First-principles data

With r2SCAN+D4, we obtain for Li₆PO₅Br (space group F-43m) a formation energy of -2.37 eV/atom.
Calculations on GaAlB2P4 (space group Pm) with SCAN yield a calculated band gap of 0.77 eV.
With PBEsol, we obtain for FrBiBr₆ (space group R-3) a volume of 35.2 Å³/atom.
Calculations on HfRuCoZn (space group F-43m) (on the lattice of HfRuCoAl) with HSEsol yield a density of states within about 0.2 eV of the Fermi level of 0.857 states/eV per atom, a spin polarisation near the Fermi level of -76.29 % and a largest spin moment on one atom of 1.343 μB.
With r2SCAN, we obtain for Na2ZrF6 (space group P-62m) a formation energy of -3.63 eV/atom.
Calculations on Ag2Sb (space group C2/c) with r2SCAN yield an elastic Debye temperature of 98.96 K.
Calculations on ordered Sr₀.₅Ca₁.₅Pt₃Zn (space group R3m) with r2SCAN yield a formation energy of -0.95 eV/atom.
With HSE06, we obtain for cubic perovskite CaFeO₃ (space group Pm-3m) a volume of 10.7 Å³/atom.